Calculated properties

With DFT-r2SCAN, we obtain for Pt2TaV (space group C2/m) a theoretical band gap E_g of 0.00 eV. With DFT-HSE06, we obtain for Cl substituting for Te in LiLuSTe (space group P3m1) (1 in 9) a theoretical width of the largest electronic gap close to E_F of 2.226 eV and a largest local spin magnetic moment μ_spin of 0.083 μB. Calculations on a (11-20)-oriented surface of Br6KNaTe (space group P312) (3.7 Å thick film) with DFT-r2SCAN yield a theoretical band gap E_g of 0.00 eV. With DFT-r2SCAN, we obtain for D019 Co3Pt a lattice parameter along the a axis of 5.193 Å and a c-axis lattice parameter of 4.109 Å. Calculations on a Cd_{Si} center (6-fold site) in benitoite-type BaO9Si4 (1 out of 8) with r2SCAN+rVV10 yield a substitution energy of 9.60 eV. With DFT-PBEsol, we obtain for Ag2Mg3Y2 (space group C2/m) a D(E) averaged from about 0.4 eV below to about 0.4 eV above E_F of 0.665 states/eV per atom, a Voigt–Reuss–Hill shear modulus of 26.26 GPa, a Young's modulus (Voigt–Reuss–Hill average) of 68.50 GPa, a highest Γ-point phonon frequency of the simulation cell of 272.5 1/cm, a Poisson's ratio (Voigt–Reuss–Hill average) of 0.304 and a longitudinal sound velocity v_l (polycrystalline) of 4.372 km/s. Calculations on the (100) surface of Cd2ZnS3 (space group Pmn21) (8.0 Å film) with DFT-r2SCAN yield a surface energy of 0.45 J m-2. Calculations on Sc2In3 (space group P4/m) with r2SCAN+SOC (remark: doubtful: it includes the strain energy of another functional's geometry) yield a formation energy from the elements of -0.50 eV atom⁻¹. With DFT-PBEsol, we obtain for a Pb_{Y} center in ThSi2-type yttrium disilicide (1 out of 10) a D(E) averaged from about 0.4 eV below to about 0.4 eV above E_F of 0.431 states/eV per atom. Calculations on the (100) surface of Ta5Ga3 (space group I4/mcm) (10.2 Å film) with r2SCAN+SOC yield a D(E) averaged from about 0.2 eV below to about 0.2 eV above E_F of 0.764 states/eV per atom. With DFT-HSE06, we obtain for BiCu3O4 (space group Pm-3n) a D(E) averaged from about 0.4 eV below to about 0.4 eV above E_F of 0.308 states/eV per atom. With DFT-PBEsol, we obtain for Cr2Fe6Mn3Mo (space group Immm) a B_0 of 247 GPa. Calculations on a neutral Cu vacancy in InAuCuBi (space group P3m1) (36-atom cell, from the pure elements) with r2SCAN+SOC (remark: doubtful: it includes the strain energy of another functional's geometry) yield an E_f of -0.03 eV. With DFT-r2SCAN, we obtain for a Si_{As} center (site 2 of 3) in As3Ga7P3Sb (space group Imm2) (1 out of 6) a lattice parameter along the a axis of 3.972 Å, a b-axis length of 3.957 Å, a c-axis lattice parameter of 39.86 Å, an average bond length at the dopant site (4 nearest neighbors) of 2.386 Å and a change in average atomic volume of -0.243 %. Calculations on a 2D sheet of At3La (space group Cmcm) (thickness 1 layer) with GAM yield a valence band maximum below the vacuum level of 5.34 eV. Calculations on AsNb5Te2 (space group P1) (middle dopant pair) with r2SCAN-L yield a D(E) averaged from about 0.4 eV below to about 0.4 eV above E_F of 0.623 states/eV per atom. With MACE-MPA-0 (machine-learned potential), we obtain for a (10-10)-oriented surface of Au2PdZn3Zr3 (space group P-62m) (19.3 Å thick film) a surface energy of 1.61 J m-2. Calculations on a (010)-oriented surface of Al2InSb3 (space group Cc) (13.3 Å thick film) with HISS+SOC yield an electron affinity (EA) of 3.88 eV. With DFT-r2SCAN, we obtain for a (110)-oriented surface of CoGaMnRu (space group F-43m) (4.1 Å thick film) a ⟨d_NN⟩ of 2.518 Å, a slab thickness between the outermost nuclei of 3.180 Å and a shortest interatomic contact of 2.491 Å. With DFT-r2SCAN, we obtain for WRh2 (space group Fmmm) a theoretical band gap E_g of 0.00 eV. With DFT-PBEsol, we obtain for AgCuIn2Te4 (space group I-42m) a frequency of the lowest Γ-point optical mode (negative values denote imaginary frequencies) of 36.70 1/cm. With DFT-r2SCAN, we obtain for a (010)-oriented surface of GeSi2Ti2V (space group Cmmm) (8.6 Å thick film) a surface energy of 1.11 J m-2. Calculations on GaSb2Ti3Zr3 (space group P-62m) with DFT-HSE06 yield an elastic stiffness constant C33 of 200.3 GPa, an elastic stiffness constant C44 of 90.35 GPa and a Poisson's ratio (Voigt–Reuss–Hill average) of 0.244. With DFT (LDA), we obtain for a (110)-oriented surface of Al3CuNi4 (space group P4/mmm) (6.1 Å thick film) a D(E) averaged from about 0.2 eV below to about 0.2 eV above E_F of 0.572 states/eV per atom.